Computed values

(11-20)-oriented Au₂InSnSb₂ surface [R3m], 4.8-Å-thick slab / GGA-PBE (remark: doubtful) / near-Fermi-level density of states (DOS, window half-width ≈ 0.2 eV) 0.539 states/eV per atom